* ThMn2Co3 in P6/mmm: DFT (r2SCAN) elastic shear modulus 27 GPa, Young's modulus 77 GPa
* thortveitite-type scandium pyrogermanate in No. 12: derived from a search for surface states (r2SCAN) surface-to-bulk band gap ratio (semilocal DFT) 92 %
* Ca3MgTe4 (01-18) surface in No. 166: DFT (r2SCAN) γ_surf 0.32 J m-2
* Dy2Ir3Al9 in Cmcm: DFT (r2SCAN) (remark: 4f moments left out) magnetic moment per atom 0.00 μB per atom
* CsGaO2 (111) surface in No. 227: DFT (r2SCAN) ionization potential (IP) 3.37 eV
* CsCuO in No. 63: DFT (r2SCAN) density 4.51 g/cc, energy relative to the most stable decomposition products -56 meV/atom, atomisation energy per atom 3.54 eV atom⁻¹
* Ca2NiO6W in No. 14: hybrid DFT (HSE06) calculated band gap 4.23 eV
* Al2Hf3Pd3 in No. 63: DFT (r2SCAN) E_form -0.64 eV atom⁻¹